First-principles data

We ran PBEsol on HSE06 geometries on an osmium substitutional on aluminum in wurtzite AlN (charge 0, spin 1/2, about Cs symmetry, nucleus: Al with 4 N at 1.89 to 1.92 Å, 3.3 Å from the atom with the most spin, mean of 2 alike) (remark: the isotropic part lacks core polarization) and found that its isotropic ²⁷Al HFCC is 3.60 MHz and its ²⁷Al anisotropic hyperfine constant b (A∥ = a + 2b) is 0.49 MHz. When a nitrogen substitutional on oxygen neighboring a hydrogen interstitial in θ-Al2O3 in C2/m, #12 (charge +1, spin 1/2, on the O site with 3 Al at a mean 1.79 Å, about C1 symmetry, nucleus: Al with 5 O at 1.87 to 2.03 Å and 1 N at 1.91 Å, 1.91 Å from the atom with the most spin) is calculated with DD-PBE0 on HSE06 geometries (remark: this charge is never the stable one; the isotropic part lacks core polarization), the isotropic ²⁷Al HFCC is -29.5 MHz and the ²⁷Al anisotropic hyperfine constant b (A∥ = a + 2b) is 0.78 MHz.